Computed values

Formula; Symmetry; Theory; Computed band-gap energy [eV]
SrMgH4; Cmc21; HSE06 hybrid DFT; 3.71
ordered GeTe0.5Se0.5; #160; r2SCAN+D4; 0.58
In3PH2Te3; #1; HSE06 hybrid DFT; 2.49
GaCoSc; #62; DFT (PBE); 0.00